Simulation summary

At the r2SCAN shifted to the HSE06 gap level, Rb2SeF6 in P-3m1 shows an onset of direct absorption at 1 per μm of 5.75 eV, a computed onset above band gap of 0.33 eV, an onset of direct absorption at 10 per μm of 5.77 eV, a direct absorption at 589 nm of 0.00 per μm and an efficiency of an ideal solar cell 0.5 μm thick by direct absorption of 0.0 %.

At the r2SCAN shifted to the HSE06 gap level, MgPuF₅ (magnesium plutonium fluoride) in C2/c, No. 15 shows an onset of direct absorption at 1 per μm of 4.93 eV, a computed onset above band gap of 1.05 eV, an onset of direct absorption at 10 per μm of 7.27 eV, a direct absorption at 589 nm of 0.00 per μm and an efficiency of an ideal solar cell 0.5 μm thick by direct absorption of 0.0 %.